amorphous SiO2 with 4.1 OH groups/nm², Si atom (in Cl5Si2; bonded to 3 Cl and Si) of the adsorbed product of the step O-H* + Si2Cl6 → O-Si(SiCl3)Cl2* + HCl (SiCl3 = trichlorosilyl), areal coverage of 0.69 per square nanometer by PBEsol ΔSCF on r²SCAN+rVV10 geometries (remark: not checked against measurements; one small patch, and a learned potential made the glass; the surface is metastable, as it has a lower form; the product may have lower forms) → core-level Si 2p3/2 binding-energy shift (relative to Si bonded to 3 Cl and Si in gaseous Si2Cl6) -0.56 eV
(0001)-oriented α-Al2O3 with its surface hydroxylated to 15.3 bridging OH per nm², Si atom (bonded to 2 H and 2 Cl, and to O of the surface) of intact adsorbed SiH2Cl2, areal coverage of 0.73 per square nanometer by r²SCAN ΔSCF on r²SCAN+rVV10 geometries (remark: not checked against measurements; a bond of the surface opens) → core-level Si 2p3/2 binding-energy shift (relative to Si bonded to 2 H and 2 Cl in gaseous SiH2Cl2) -2.50 eV, initial-state part of the Si 2p3/2 shift (relative to Si bonded to 2 H and 2 Cl in gaseous SiH2Cl2) -1.38 eV, final-state (screening) part of the Si 2p3/2 shift (relative to Si bonded to 2 H and 2 Cl in gaseous SiH2Cl2) -1.12 eV
Ir(111) surface with a 1/4 ML (2×2) oxygen overlayer in fcc hollow sites, Si atom (in C4H12NSi; bonded to N and 2 C, and to O of the surface) of reacted SiMe3(NMe2) (split into C4H12NSi (on Ir and O) and CH3 (on O)), areal coverage of 0.98 per square nanometer by RPBE ΔSCF on r²SCAN+rVV10 geometries (remark: not checked against measurements; other products may be lower) → core-level Si 2p3/2 binding-energy shift (relative to Si bonded to N and 3 C in gaseous SiMe3(NMe2), after adding the adsorbate-free surface's work function) 1.34 eV
uncovered (0001) face of ruthenium, Si atom (in Cl3Si; bonded to 3 Cl, and to 2 Ru of the surface) of reacted SiCl4 (split into Cl3Si (on Ru) and Cl (on Ru)), areal coverage of 0.99 per square nanometer by RPBE ΔSCF on r²SCAN+rVV10 geometries (remark: not checked against measurements; other products may be lower) → core-level Si 2p3/2 binding-energy shift (relative to Si bonded to 4 Cl in gaseous SiCl4, after adding the adsorbate-free surface's work function) -3.73 eV
hydroxylated m-HfO2(-111) slab with 2.3 singly coordinated and 2.3 bridge-bonded OH groups per nm² of surface, Si atom (in C3H9Si; bonded to 3 C, and to O of the surface) of the adsorbed product of the step O-H* + SiMe3Cl → O-SiMe3* + HCl, areal coverage of 0.76 per square nanometer by PBEsol ΔSCF on r²SCAN+rVV10 geometries (remark: not checked against measurements; the product may have lower forms) → core-level Si 2p3/2 binding-energy shift (relative to Si bonded to 3 C and Cl in gaseous SiMe3Cl) -1.56 eV
bare Si(100) in the p(2×2) buckled-dimer reconstruction, Si atom (in Br3Si; bonded to 3 Br, and to Si of the surface) of reacted SiBr4 (split into Br3Si (on Si) and Br (on Si)), areal coverage of 0.85 per square nanometer by PBEsol ΔSCF on r²SCAN+rVV10 geometries (remark: not checked against measurements; other products may be lower) → core-level Si 2p3/2 binding-energy shift (relative to Si bonded to 4 Br in gaseous SiBr4) -2.56 eV